First-principles data

Formula, Space group, Method, Theoretical band gap [eV]
Pt2AuIn, Pmmm, HSE06, 0.00